compound; space group; case; theory; remark; ¹⁷O HFC principal value A_ii (lowest in magnitude) [MHz]; ¹⁷O A-tensor eigenvalue of intermediate magnitude [MHz]; ¹⁷O principal hyperfine coupling constant (largest in magnitude) [MHz]; core contribution to the ¹⁷O Fermi contact term [MHz]
α-quartz SiO2; P3221; interstitial C, charge -1, spin 1/2, about C1 symmetry, nucleus: O with 1 C at 1.33 Å and 1 Si at 1.84 Å, part of the defect, 1.33 Å from the atom with the most spin; hybrid DFT (HSE06); -; 0.41; 2.01; -110; 29.4
sapphire (Al2O3); -; complex formed by a N-for-O substitution and an Al vacancy, charge -1, spin 1/2, about C1 symmetry, nucleus: O with 1 N at 1.42 Å and 2 Al at 1.92 to 2.00 Å, 1.42 Å from the atom with the most spin; hybrid DFT (HSE06); -; 4.91; 8.69; -45.3; 11.2
monoclinic HfO2; -; Ni-for-Hf substitution, charge +2, spin 1, about C1 symmetry, nucleus: O with 3 Hf at 2.14 to 2.20 Å, 2.58 Å from the atom with the most spin; hybrid DFT (HSE06); a lower, rearranged state exists; 34.8; 35.4; -146; 51.5